| Crystal | Space group | Case | Method | Remark | Result |
|---|---|---|---|---|---|
| α-quartz silica | P3221 | C–Ge defect pair (C_Si–Ge_Si), charge -1, spin 1/2, about C1 symmetry, nucleus: O with 1 C at 1.32 Å and 1 Ge at 2.00 Å, 2.0 Å from the atom with the most spin | r2SCAN on HSE06 geometries | this charge is never the stable one | ¹⁷O nuclear quadrupole coupling e²Qq/h -8.99 MHz; integrated spin magnetization in the atom's Voronoi volume 0.189 electrons |
| baddeleyite-type hafnium oxide | - | Ta replacing Hf (Ta_Hf), charge 0, spin 1/2, about C1 symmetry, nucleus: O with 1 Ta at 2.15 Å and 3 Hf at 2.15 to 2.24 Å, 2.15 Å from the atom with the most spin | HSE06 hybrid DFT | the sign means little, as η is near 1 | ¹⁷O nuclear quadrupole coupling e²Qq/h 1.15 MHz; quadrupolar asymmetry parameter ηQ 0.93 |
| InGaZnO4 | P2/m | Li on Zn's site next to Si on Ga's site, Ga and Zn ordered in rows, charge +1, spin 1/2, about C1 symmetry, nucleus: O with 2 Ga at 1.86 to 2.08 Å and 2 Zn at 2.04 to 2.05 Å, 2.68 Å from the atom with the most spin | r2SCAN on HSE06 geometries | - | ¹⁷O nuclear quadrupole coupling e²Qq/h -2.60 MHz; integrated spin magnetization in the atom's Voronoi volume 0.048 electrons |